When a Ga-site vacancy close to the Al<sub>2</sub>SiO<sub>5</sub>/GaN(0001) interface (6.1 Å into the GaN from interface 1 (Ga-face (0001) GaN against Al<sub>2</sub>SiO<sub>5</sub>), site bonded to 4 N) is calculated with hybrid DFT (HSE06) (remark: one site in one model; this method missed its lab check), the 14N isotropic hyperfine interaction at the main spin-bearing atom, charge state -1 is 18.5 MHz.